Computed values

We ran r2SCAN+rVV10 on the etch step *MoCl4 + *Cl → MoCl5(g) (the Mo is an adatom, and takes Cl from the terrace) on Mo(110) with 0.9 Cl per nm² on its terrace (1.12 nm² cell) (remark: not checked against measurements; the open-shell product is less sure) and found that its reaction energy (to the separated products) is 8.25 eV.